DFT results

orthorhombic Sr4PdCu3 (No. 25) | r2SCAN meta-GGA | interband ε2 (0.5 eV) 37 | interband ε2 (0.75 eV) 24 | interband ε2 (1 eV) 19 | interband ε2 (1.25 eV) 17 | interband ε2 (1.5 eV) 15 | interband ε2 (2 eV) 11
orthorhombic Ag2SbSeS2 (No. 36) | r2SCAN+rVV10 | interband ε2 (3 eV) 6.2 | interband ε2 (5 eV) 5.5
cubic V6IrAs (No. 200) | r2SCAN meta-GGA | interband ε2 (3 eV) 20 | interband ε2 (5 eV) 11
orthorhombic LaMg5In7 (No. 44) | r2SCAN meta-GGA | interband ε2 (3 eV) 11 | interband ε2 (5 eV) 2.0
rhombohedral MgHfZr2 (No. 160) | r2SCAN meta-GGA | interband ε2 (0.5 eV) 86 | interband ε2 (0.75 eV) 52 | interband ε2 (1 eV) 45 | interband ε2 (1.25 eV) 35 | interband ε2 (1.5 eV) 26 | interband ε2 (2 eV) 20
orthorhombic Nb14RhGa (No. 65) | r2SCAN meta-GGA | interband ε2 (0.5 eV) 157 | interband ε2 (0.75 eV) 87 | interband ε2 (1 eV) 57 | interband ε2 (1.25 eV) 43 | interband ε2 (1.5 eV) 35 | interband ε2 (2 eV) 25
Ca6Ag5Au (Cmmm) | r2SCAN meta-GGA | interband ε2 (3 eV) 4.0 | interband ε2 (5 eV) 3.0
Fe2AlGe (Fm-3m) | r2SCAN meta-GGA | interband ε2 (0.5 eV) 34 | interband ε2 (0.75 eV) 26 | interband ε2 (1 eV) 8.5 | interband ε2 (1.25 eV) 7.3 | interband ε2 (1.5 eV) 8.9 | interband ε2 (2 eV) 22
monoclinic CuAg2Zn3 (No. 12) | r2SCAN meta-GGA | interband ε2 (0.5 eV) 46 | interband ε2 (0.75 eV) 20 | interband ε2 (1 eV) 10 | interband ε2 (1.25 eV) 9.7 | interband ε2 (1.5 eV) 11 | interband ε2 (2 eV) 13
rhombohedral Ge3As2Te6 (No. 160) | r2SCAN+rVV10 | interband ε2 (0.5 eV) 43 | interband ε2 (0.75 eV) 42 | interband ε2 (1 eV) 50 | interband ε2 (1.25 eV) 62 | interband ε2 (1.5 eV) 68 | interband ε2 (2 eV) 46
rhombohedral BaCu2Zn (No. 166) | r2SCAN meta-GGA | interband ε2 (3 eV) 4.6 | interband ε2 (5 eV) 3.2
monoclinic Mg7Pd2Zn2 (No. 12) | r2SCAN meta-GGA | interband ε2 (3 eV) 7.4 | interband ε2 (5 eV) 2.7
Ca3Zn2 (Immm) | r2SCAN meta-GGA | interband ε2 (3 eV) 3.3 | interband ε2 (5 eV) 2.8
ZrNi6Al (P4/mmm) | r2SCAN meta-GGA | interband ε2 (0.5 eV) 24 | interband ε2 (0.75 eV) 33 | interband ε2 (1 eV) 40 | interband ε2 (1.25 eV) 45 | interband ε2 (1.5 eV) 44 | interband ε2 (2 eV) 33
ScZn2Ge2 (Cmcm) | r2SCAN meta-GGA | interband ε2 (0.5 eV) 88 | interband ε2 (0.75 eV) 57 | interband ε2 (1 eV) 44 | interband ε2 (1.25 eV) 34 | interband ε2 (1.5 eV) 30 | interband ε2 (2 eV) 30
monoclinic La4Ni2Ag5 (No. 10) | r2SCAN meta-GGA | interband ε2 (3 eV) 8.9 | interband ε2 (5 eV) 4.5
Yb3Sn5 (Cmcm) | r2SCAN meta-GGA | interband ε2 (0.5 eV) 70 | interband ε2 (0.75 eV) 67 | interband ε2 (1 eV) 43 | interband ε2 (1.25 eV) 37 | interband ε2 (1.5 eV) 32 | interband ε2 (2 eV) 28
cubic Gd2TcGa6 (No. 225) | r2SCAN meta-GGA | interband ε2 (3 eV) 18 | interband ε2 (5 eV) 12
Dy4Sb3 (I-43d) | r2SCAN+rVV10 | interband ε2 (0.5 eV) 83 | interband ε2 (0.75 eV) 14 | interband ε2 (1 eV) 12 | interband ε2 (1.25 eV) 17 | interband ε2 (1.5 eV) 14 | interband ε2 (2 eV) 10
orthorhombic FePt2 (No. 71) | r2SCAN meta-GGA | interband ε2 (3 eV) 16 | interband ε2 (5 eV) 6.3
tetragonal NbPd12Ga3 (No. 123) | r2SCAN meta-GGA | interband ε2 (3 eV) 18 | interband ε2 (5 eV) 6.2
cubic PtZnIn (No. 216) | r2SCAN meta-GGA | interband ε2 (3 eV) 5.5 | interband ε2 (5 eV) 4.1
cubic YAu2Cd (No. 225) | r2SCAN meta-GGA | interband ε2 (3 eV) 6.1 | interband ε2 (5 eV) 6.3
Y3Pd5Cu2 (P4/mbm) | r2SCAN meta-GGA | interband ε2 (0.5 eV) 84 | interband ε2 (0.75 eV) 53 | interband ε2 (1 eV) 41 | interband ε2 (1.25 eV) 31 | interband ε2 (1.5 eV) 22 | interband ε2 (2 eV) 15